Computed values

Crystal & Space group & System & Method & Remark & Result \\
\hline
α-Al$_{2}$O$_{3}$ & #167 & Zn$_\text{Al}$-Mg$_\text{Al}$ complex, lowest-energy configuration for each charge state & DFT-HSE06 & the supercell may bias an open shell's anisotropy; not checked against measurements & P$_{min}$ (q = -1, E$_{F}$ at VBM), lowest principal value of the elastic dipole tensor P$_{ij}$ (P > 0 for expansion) 7.0 eV; intermediate principal double-force moment of the defect (elastic dipole, positive = expansive), charge -1, Fermi level at the top of the valence band 17.6 eV; elastic dipole tensor, max. principal value (q = -1, E$_{F}$ at VBM, > 0 for expansion) 20.1 eV \\
wurtzite ZnO & #186 & Cd$_\text{Zn}$, lowest-energy configuration for each charge state & DD-r2SCAN & not checked against measurements & lowest eigenvalue of the elastic dipole tensor in charge state 0 (positive for lattice expansion) 6.9 eV; intermediate principal elastic dipole component, charge 0 (sign convention: positive = expansive) 7.4 eV; largest eigenvalue of the defect force-dipole tensor at charge 0 (positive when the defect expands the lattice) 7.4 eV \\
ferroelectric orthorhombic HfO$_{2}$ & - & Ta$_\text{Hf}$-Sc$_\text{Hf}$ complex, lowest-energy configuration for each charge state & DFT-HSE06 & the supercell may bias an open shell's anisotropy; not checked against measurements & P$_{min}$ (q = +1, E$_{F}$ at VBM), lowest principal value of the elastic dipole tensor P$_{ij}$ (P > 0 for expansion) -7.9 eV; intermediate principal double-force moment of the defect (elastic dipole, positive = expansive), charge +1, Fermi level at the top of the valence band -2.3 eV; elastic dipole tensor, max. principal value (q = +1, E$_{F}$ at VBM, > 0 for expansion) -0.4 eV \\
alpha-quartz SiO$_{2}$ & - & Sn$_\text{Si}$-C$_\text{O}$ complex, lowest-energy configuration for each charge state & DFT-HSE06 & the supercell may bias an open shell's anisotropy; not checked against measurements & P$_{min}$ (q = -1, E$_{F}$ at VBM), lowest principal value of the elastic dipole tensor P$_{ij}$ (P > 0 for expansion) 1.0 eV; intermediate principal double-force moment of the defect (elastic dipole, positive = expansive), charge -1, Fermi level at the top of the valence band 3.9 eV; elastic dipole tensor, max. principal value (q = -1, E$_{F}$ at VBM, > 0 for expansion) 9.9 eV \\